First-principles data

HISS gives a neutral V_Nb center (site 4 of 5) in tetragonal Nb14WFe (No. 123) (32-atom supercell) (remark: doubtful) a net spin moment of the cell of 2.108 μB.
SevenNet-0 (machine-learned potential) predicts that cubic YTiF6 (No. 225) has a volume of 18.2 Å³ per atom.
PBEsol gives a neutral Al_Nb center in rhombohedral TiNb2Mo4Al (No. 166) (32-atom supercell) a density of states within about 0.4 eV of the Fermi level of 0.936 states/eV per atom.
PET-OMat-S (machine-learned potential) gives NbMoPtAl5 (Pmm2) a volume of 15.6 Å³ per atom.
r²SCAN predicts that the (10-10) facet of hexagonal Hf3Co2Zn3 (No. 189) (11.6 Å thick film) has a surface energy of 2.38 J/m².
r²SCAN predicts that Sr substituting for Y in YScIn2N4 (P21/m) (1 in 4) has a lattice constant a of 5.716 Å, a lattice constant b of 3.331 Å, a lattice constant c of 11.06 Å, a mean distance from the doped site to its 6 nearest neighbours of 2.498 Å and a change in volume per atom of 1.232 %.
MS0 gives the (11-20) facet of trigonal BaCaPt2Ga2 (No. 164) (8.8 Å thick film) (remark: doubtful: it includes the strain energy of another functional's geometry) a surface energy of 0.81 J/m².
HSE06 gives a neutral V_Pd center (10-fold site) in tetragonal TiPd5Sb (No. 123) (28-atom supercell) a density of states within about 0.4 eV of the Fermi level of 0.361 states/eV per atom.